zinc-blende SiGe (space group F-43m), C on Si's site next to interstitial H, an ordered alloy, net spin 1 μB at charge 0 and 0 μB at charge -1, in a metastable form at charge -1 by DD-r2SCAN (remark: the same atoms are lower as another defect) -> transition level above valence band (0/-1) 0.88 eV, transition level below conduction band (0/-1) 0.22 eV
indium gallium zinc oxide (space group P2/m, monoclinic), H_i-V_In associate, ordered-cation cell, In site, coordination number 6 (O), d_avg = 2.19 Å, M = 1 μB (q = -1), M = 0 μB (q = -2) by DD-r2SCAN -> transition level above valence band (-1/-2) 1.95 eV, transition level below conduction band (-1/-2) 2.13 eV
1T-hafnium(IV) sulfide (space group P-3m1, trigonal), Co_Hf center by hybrid DFT (HSE06) (remark: less sure for a partly filled d or f shell; this method missed its lab check) -> transition level above valence band (0/-1) 0.38 eV, transition level below conduction band (0/-1) 1.48 eV, transition level above valence band (-1/-2) 0.71 eV, transition level below conduction band (-1/-2) 1.15 eV
indium monophosphide, Rh_In center, total magnetization (μB): 0 for q = +2, 1 for q = +1 by DD-r2SCAN -> transition level above valence band (+2/+1) 0.19 eV, transition level below conduction band (+2/+1) 1.29 eV
germanium, O_i-S_Ge associate, most favourable atomic arrangement for each defect charge by hybrid DFT (HSE06) -> transition level above valence band (+1/0) 0.45 eV, pressure coefficient of the transition level's height above the valence band (+1/0) -16 meV/GPa, pressure coefficient of the transition level's depth below the conduction band (+1/0) 67 meV/GPa
ordered Hf0.5Zr0.5O2 (space group Pc, monoclinic), Ta_Hf-N_O associate, chemically ordered alloy, most stable configuration at every charge state by DFT (r2SCAN) (remark: not checked against measurements) -> transition level above valence band (-1/-2) 4.34 eV, pressure coefficient of the transition level's height above the valence band (-1/-2) 25 meV/GPa, pressure coefficient of the transition level's depth below the conduction band (-1/-2) -12 meV/GPa
ordered Mg0.125Zn0.875Se (space group F-43m, cubic), Au_Mg center, atomically ordered alloy by r2SCAN with HSE06 band edges + a polaron self-interaction correction (remark: spin-orbit coupling matters here, and is left out; less sure for a partly filled d or f shell; may be too deep; the host's gap may be too narrow; this method missed its lab check) -> transition level above valence band (0/-1) 1.19 eV, transition level below conduction band (0/-1) 1.31 eV
free-standing 2H-phase WSe2 monolayer with one Se atom replaced by OH2 by r2SCAN+rVV10 (remark: depends on the cell's size; the same atoms are lower as another defect; such values missed their lab check) -> transition level above valence band (0/-1) 1.90 eV, transition level below conduction band (0/-1) -0.19 eV, transition level relative to the vacuum level (0/-1) -3.45 eV